Simulation summary

Au2ThNa2Se4 [#12] was studied in PBEsol, where its polycrystalline shear modulus in the Voigt-Reuss-Hill approximation equals 11.57 GPa, its Hill-averaged Young's modulus equals 31.36 GPa, its isotropic Poisson ratio (VRH) equals 0.355, its polycrystalline longitudinal elastic wave velocity vl equals 2.588 km/s, its transverse sound velocity vt of the polycrystalline aggregate equals 1.228 km/s and its Debye temperature ΘD from the average sound velocity equals 143.1 K.

SnVZr [#129] was studied in PBEsol, where its frequency of the lowest Γ-point optical mode (negative values denote imaginary frequencies) equals 78.98 1/cm.